{"compound": "perovskite CaTiO3 with 4 Na for Ca and 4 Ta for Ti in 8 formula units", "system": "one quasi-random cell, stress-free, space group P1, pseudocubic axes a ≤ b ≤ c, single domain at 0 K and fixed strain", "method": "r2SCAN+rVV10 with PBEsol's Born charges and ε∞", "remark": "this method missed its lab check; the perovskite cell's tilts and polarity may come from its cation order; the cell is polar, so this may be a frozen ferroelectric's response; its force constants are noisier than usual; r2SCAN+rVV10 overestimates undoped CaTiO3's permittivity", "polarization change ΔP along a under 1 MV/cm applied in the dielectrically softer sense [μC/cm2]": 9.54, "energy-storage density W at E = 1 MV/cm (E ∥ a, softer sense) [J/cm³]": 4.31}
{"compound": "diamond-cubic Ge", "system": "substitutional yttrium impurity, at the measured lattice, charge 0, spin 1/2, about C3v symmetry, nucleus: Ge with 3 Ge at 2.51 to 2.52 Å and 1 Y at 3.58 Å, with the most spin", "method": "PBEsol on HSE06 geometries", "remark": "this charge is never the stable one; probably depends on the cell's size; sensitive to the k-mesh; the isotropic part lacks core polarization", "isotropic component of the germanium-73 hyperfine tensor [MHz]": -147, "⁷³Ge axial hyperfine parameter b (defined by A∥ = a + 2b) [MHz]": -4.34}
{"compound": "a 4-layer stack of GaSe in AbbA BaaB AbbA BaaB stacking", "system": "sites lettered from the bottom, anions in capitals", "method": "HSE06 on r2SCAN+rVV10 geometries", "remark": "not checked against measurements", "atom-averaged electrostatic potential of layer 2 minus that of layer 1 (counting from the bottom) [mV]": 8.5, "atom-averaged electrostatic potential of layer 3 minus that of layer 2 (counting from the bottom) [mV]": 0.0, "atom-averaged electrostatic potential of layer 4 minus that of layer 3 (counting from the bottom) [mV]": -8.5}
{"compound": "h-BN", "space_group": "P63/mmc", "system": "O on N's site next to a vacancy of B, at the measured lattice, charge 0, spin 1, about C2v symmetry, nucleus: N with 2 B at 1.40 Å, with the most spin, mean of 2 alike", "method": "DFT-HSE06", "net p-electron spin within the atom's projector augmented-wave sphere [electrons]": 0.575}